According to HSE06, a dangling bond of O3≡Si• type near the SiO2/Si0.75Ge0.25(001) interface (Si0.75Ge0.25 strained to Si) (3.6 Å into the amorphous SiO2 from interface 2, total charge 0, reaction: Si-H + NH3 → Si-NH2 + H2) (remark: one path at one site in one model; an end point may not be fully relaxed; not checked against measurements) has an energy of the transition state with respect to a lone neutral passivated site and a free NH3 molecule of 1.62 eV.